wurtzite GaN (P63mc), B on Ga's site next to Mn on Ga's site, charge +2, spin 1, about Cs symmetry, nucleus: Mn with 4 N at 1.69 to 1.85 Å, part of the defect and with the most spin
functional: PBEsol on HSE06 geometries
remark: transition-metal guests' couplings missed their lab check; the orbital term is left out, and may be large
isotropic part of the manganese-55 hyperfine interaction: -82.5 MHz
axial hyperfine constant b(⁵⁵Mn) (A∥ = A_iso + 2b): -27.6 MHz

rutile TiO2 (P42/mnm), Mn on Ti's site, charge +1, spin 2, about C1 symmetry, nucleus: Mn with 6 O at 1.86 to 1.96 Å, part of the defect and with the most spin
functional: DFT-HSE06
remark: transition-metal guests' couplings missed their lab check; a lower, rearranged state exists; the orbital term is left out, and may be large
isotropic part of the manganese-55 hyperfine interaction: -103 MHz
axial hyperfine constant b(⁵⁵Mn) (A∥ = A_iso + 2b): 2.41 MHz